First-principles data

gaseous InMe(acac)⁺ (singlet, cation of: (acetylacetonato)(methyl)indium) was studied in ωB97X-D3(BJ), where its zero-point vibrational energy (ZPVE) equals 4.080 eV.
The reaction O-H* + MoCl5 → O-MoCl4* + HCl at a full inhibitor layer of isopropanol (bound by iPrOH + OH* → C3H7O* + H2O; 3.6 per nm²), less one molecule per cell, on amorphous Al2O3 film surface with an areal OH density of 7.2/nm² (lateral cell area 1.11 nm², under 10 Pa of gas) was studied in transition-state theory on HSE06-D3(BJ)//r2SCAN+rVV10 (remark: not checked against measurements; one patch of a glass that a learned potential made; the slab has a lower form; with estimated vibrations), where its log10(net TOF / s⁻¹) at 250 °C, without competing reactions equals -0.2, its log10(net TOF / s⁻¹) at 400 °C, without competing reactions equals -0.7 and its log10(net TOF / s⁻¹) at 550 °C, without competing reactions equals -1.0.
Within RPBE-D3//r2SCAN+rVV10, NH3 adsorbate on Si–H-functionalized α-cristobalite SiO2(101) (Si–H: 4.9 nm⁻²) (associative (non-dissociative) adsorption at 0.61 nm⁻²) (remark: not checked against measurements) is found to have a ΔE_ads (negative means binding) of -0.21 eV.
Within DFT-r2SCAN, Sn interstitial in a-Si3N4 (in the +2 charge state, mean over the most stable site of each cell) (remark: this method missed its lab check; a learned potential made the glass; the guest binds to a flaw of the glass in some cells) is found to have a NN distance around Sn of 2.18 angstrom.
Within r2SCAN+rVV10, Au ad-cluster of 6 atoms on Cu(111) (most stable flat-lying geometry) is found to have a shortest intracluster Au–Au distance of 2.79 angstrom, a d_min to surface Cu of 2.51 angstrom, a net Bader charge of the cluster of -1.27 e, a net spin magnetisation of the cluster by Hirshfeld partitioning of 0.0 μB and an E_adh, frozen free-cluster reference (positive = bound) of 10.04 eV.
Within DFT-PBEsol, CoScB4 (Pbam, #55) (r2SCAN-relaxed structure, c < a < b) is found to have a (ρ₀λ)_a, constant mean free path of 18.1 ×10⁻¹⁶ Ω m², a ρλ along the b axis at constant λ of 17.8 ×10⁻¹⁶ Ω m², a (ρ₀λ)_c, constant mean free path of 18.9 ×10⁻¹⁶ Ω m² and a ρλ (constant λ, from direction-averaged σ) of 18.2 ×10⁻¹⁶ Ω m².
Within B3LYP-D4/C-PCM, the second transition state in the aqueous cleavage of the Si-O bond of Si(OSiH3)2F-OSiH3 (a cluster model of SiO2) by HF2⁻ with NH4⁺ (3 further explicit waters, etchant at 1 mol/L, its parts already together, associative path; at this point: Si-O breaks and H transfer) is found to have a silicon–oxygen separation along the bond to the leaving group of 2.272 angstrom and a magnitude of the imaginary wavenumber of 144 cm-1.
Within DFT-r2SCAN, an O atom (bonded to 2 In and 1 Ga; to 2 In and 2 Ga without the defect; 2.37 Å from the defect) at interstitial H (charge +1; as a hydroxyl; nearest metals Ga at 2.4 Å, In at 2.7 Å, In at 2.7 Å, Ga at 2.9 Å and Ga at 3.1 Å) in amorphous In-Ga-Zn-O (In:Ga:Zn = 4:1:1) (remark: such values missed their lab check; a learned potential made the glass) is found to have an electric quadrupole coupling constant C_Q of the O-17 nucleus of 3.03 MHz and a η (EFG) of 0.70.
A C atom (in C3H9OSi; bonded to 3 H and Si; one of 3 alike) of reacted SiMe3(OMe) (split into C3H9OSi (on Al and Ru) and CH3 (on Al and Ru)) on bare RuAl (110) substrate (areal coverage of 1.00 per square nanometer) was studied in r2SCAN ΔSCF on r2SCAN+rVV10 geometries (remark: not checked against measurements; other products may be lower; the hole is probably overscreened in this small cell), where its core-level C 1s binding-energy shift (relative to C bonded to 3 H and Si in gaseous SiMe3(OMe), after adding the adsorbate-free surface's work function) equals -0.81 eV and its final-state (screening) part of the C 1s shift (relative to C bonded to 3 H and Si in gaseous SiMe3(OMe), after adding the adsorbate-free surface's work function) equals -1.77 eV.
Within LAK + Boltzmann transport with a constant mean free path, Os8Y3B6 (Fmmm, #69) (r2SCAN-optimized geometry with lattice parameters a < b < c) (remark: the same calculation in r2SCAN missed its lab check) is found to have an apparent carrier concentration from the magnitude of the mean Hall coefficient at 295 K of 2.37 ×10²² cm⁻³ and a ratio of Hall mobility to mean free path (in nm) at 295 K of 1.62 cm² V⁻¹ s⁻¹.
Within optB88-vdW//r2SCAN+rVV10, the reaction NiCp2 → Ni(C5H5)* + C5H5* (NiCp2 = bis(cyclopentadienyl)nickel) on Ru (0001), bare (1.01 nm² supercell) (remark: r2SCAN+rVV10 missed its lab check on barriers; a higher saddle may lie on the way; crowded by its periodic images; the adsorbed molecule has a nearly broken bond) is found to have a transition-state energy relative to the adsorbed state of 0.25 eV.
Within r2SCAN-D4//ωB97X-D3(BJ), the dissociative attachment process e + SbClBr2 → Br⁻ + SbClBr in the gas phase (remark: not checked against measurements) is found to have a thermochemical onset at 0 K of -0.50 eV.
Within PBEsol ΔSCF on r2SCAN+rVV10 geometries, a Cl atom (bonded to 3 Pt of the surface) of reacted SiMe3Cl (split into C3H9Si (on Pt) and Cl (on Pt)) on bare (111)-oriented platinum surface (areal coverage of 0.94 per square nanometer) (remark: not checked against measurements; other products may be lower) is found to have a core-level Cl 2p3/2 binding-energy shift (relative to Cl bonded to Si in gaseous SiMe3Cl, after adding the adsorbate-free surface's work function) of -0.92 eV.
W substituting for Ga in 3C-GaP (charge -1, defect conc. 1E20 cm-3, w/o free-carrier scattering) was studied in PBEsol (partly with r2SCAN force constants) + T-matrix and Boltzmann transport (remark: the same calculation in r2SCAN missed its lab check on dopants that give free carriers; the defect's scattering is probably a little low; from a small supercell, whose images affect the defect strongly), where its lattice thermal conductivity κL at 200 K equals 51.5 W/m·K, its lattice thermal conductivity κL at 400 K equals 29.0 W/m·K and its lattice thermal conductivity κL at 600 K equals 20.6 W/m·K.
The recoil ejection of Au from the surface of clean (111)-oriented gold surface (E_recoil = 4.587 eV, directed along the outward normal, on the topmost Au (9 Au–Au bonds to the slab), A_cell = 0.87 nm², T = 0 K, single run) was studied in r2SCAN molecular dynamics, where its mag. moment on the Au (atomic spheres, 24.65 fs) equals 0.00 μB, its mag. moment on the Au (atomic spheres, 51.46 fs) equals 0.00 μB, its mag. moment on the Au (atomic spheres, 75.64 fs) equals 0.00 μB, its mag. moment on the Au (atomic spheres, 108.41 fs) equals 0.00 μB, its mag. moment on the Au (atomic spheres, 144.41 fs) equals 0.00 μB and its mag. moment on the Au (atomic spheres, 192.41 fs) equals 0.00 μB.
A Zn atom (neighbours O at 1.92, 1.97, 2.03 and 2.03 Å; nearest metal Zn at 2.85 Å; 5.23 Å from the defect) at an O vacancy (charge +1; the missing O was bonded to 1 Ga and 3 Zn; nearest metals Ga at 2.0 Å, Zn at 2.2 Å, Zn at 2.3 Å, Zn at 2.7 Å and Zn at 3.3 Å) in non-crystalline Ga-Zn oxide of metal composition Ga:Zn = 1:2 was studied in LAK on r2SCAN geometries (remark: not checked against measurements; a learned potential made the glass; the isotropic part lacks core polarization; this form is never the stable one in HSE06), where its isotropic value of the ⁶⁷Zn hyperfine A tensor equals 7.5 MHz, its ⁶⁷Zn hyperfine principal value (smallest in magnitude) equals 7.2 MHz, its ⁶⁷Zn HFC tensor principal value of intermediate magnitude equals 7.3 MHz and its largest-magnitude principal component of the zinc-67 hyperfine interaction equals 8.0 MHz.
Within transition-state theory on ωB97M-V//r2SCAN+rVV10 (no better than guessing on published processes), the initial uptake of methylsilane with no inhibitor on Si0.5Ge0.5(100)-(2×1), with one Cl on each dimer atom versus amorphous SiO2 with 4.1 OH per nm² (partial pressure of the precursor: 10 Pa) (remark: r2SCAN+rVV10 missed its lab check on sticking probabilities; first steps on ideal surfaces, not a film's selectivity; one patch of a glass that a learned potential made; the limits are for a further step that takes 1 s or no time; the slab has a lower form; this approach missed its lab check on selectivity) is found to have a lower limit of log10 of the uptake-rate selectivity for Cl-terminated SiGe over SiO2 at 400 °C of -6.4, a lower limit of log10 of the uptake-rate selectivity for Cl-terminated SiGe over SiO2 at 500 °C of -7.2, a lower limit of log10 of the uptake-rate selectivity for Cl-terminated SiGe over SiO2 at 600 °C of -7.9, a high end of the range of log10 uptake rate ratios for Cl-capped SiGe over SiO2 at 400 °C of 1.6, a high end of the range of log10 uptake rate ratios for Cl-capped SiGe over SiO2 at 500 °C of 1.5 and a high end of the range of log10 uptake rate ratios for Cl-capped SiGe over SiO2 at 600 °C of 1.4.
Within ωB97M-V/C-PCM//B3LYP-D4, the aqueous cleavage of the Hf-O bond of Hf(OH)3-OY(OH)2(H2O) (a cluster model of doped or mixed HfO2) by HF (3 additional explicit water molecules, 1 M etchant, pathway in which the metal first binds the incoming group) (remark: this method missed its lab check; the change with temperature is unreliable; the metal has fewer neighbors than in many solids, so may react far more easily than its film; the metal may hold too few waters; ωB97M-V's barriers on metals are below measured ones; forms with a further bridge, which can be much lower, were left out) is found to have a log10 of the reaction rate per bond in 1/s from the Eyring equation at 80 °C with 1 M etchant of 2.6.
amorphous InGaZnO4 with 1.7 HBr nm⁻² adsorbed on the clean surface (1.16 nm² surface cell) was studied in r2SCAN+rVV10 (remark: a rebuilt layer, which a real surface needn't reach; from a provisional projection; one patch of a glass that a learned potential made), where its baseline mean ICOHP per surviving Ga–O back bond, prior to modification, surface Ga that goes on to bond 1 added Br equals -5.54 eV and its average Ga-O back-bond ICOHP after surface modification (unbroken bonds, surface Ga with 1 added Br) equals -5.89 eV.
H_O in the TaN(001)/m-HfO2(001)/TaN(001) stack (at interface 1, 2.3 Å away from the last atomic plane of the electrode, bonded to 2×Hf and 1×Ta, 7.5×10¹³ cm⁻²) was studied in LAK (remark: one site in one model; the defect moves or rebonds away from this site; unstable Bader basins), where its Bader electron transfer from the defect to the electrode equals 0.79 and its Bader charge on H equals -0.64 e.
Mo(CO)6 adsorbed on Mo(111) was studied in rev-vdW-DF2 (remark: this method missed its lab check), where its binding energy to the surface (negative if bound) equals -4.41 eV and its formation energy relative to Mo(s), CH4(g), H2O(g) and H2(g) equals 7.02 eV.
Within detailed balance with unit sticking on rev-vdW-DF2, HN(CH3)2 adsorbed on the Ni/Si-terminated NiSi(111) surface (remark: this method missed its lab check on binding energies) is found to have a log10 of the thermal desorption rate constant k_des in s⁻¹ at 200 °C of 1.8, a log10 of the thermal desorption rate constant k_des in s⁻¹ at 300 °C of 4.4 and a log10 of the thermal desorption rate constant k_des in s⁻¹ at 400 °C of 6.2.
Within ωB97M-V/SMD//B3LYP-D4, the cleavage of the Si–F bond in the Si(SiH3)3–F cluster model of halogen-etched silicon by OH⁻ in aqueous solution (6 additional explicit H₂O, etchant at 1 mol L⁻¹, associative reaction path) (remark: this method missed its lab check; rough, as its top isn't a saddle) is found to have an effective activation Gibbs energy at 25 °C (maximum rise above the lowest preceding minimum, reactants included) of 20.4 kJ mol⁻¹ and a log10 of the reaction rate per bond in 1/s from the Eyring equation at 25 °C with 1 M etchant of 9.2.
An O atom (bonded to 3 In; 3.86 Å from the defect) at an O vacancy holding one H (charge +1; as H on metal; the missing O was bonded to 3 In and 1 Zn; nearest metals In at 2.1 Å, In at 2.2 Å, Zn at 2.4 Å, In at 2.8 Å and In at 3.4 Å) in amorphous In-Ga-Zn-O (In:Ga:Zn = 10:1:1) was studied in HSE06 on r2SCAN geometries (remark: such values missed their lab check; a learned potential made the glass; the sign means little, as η is near 1), where its electric quadrupole coupling constant C_Q of the O-17 nucleus equals 4.78 MHz.